## Sc2Hf2Rh3 in R-3m
DFT-r2SCAN results
V/N: 18.9 Å3/atom